DFT results

Li₂Na₂O₆TeZn (C2, #5) was studied in r²SCAN, where its occupation n_2p per O atom equals 5.2 and its O 2p-band center vs. VBM (occupied states) equals -2.24 eV.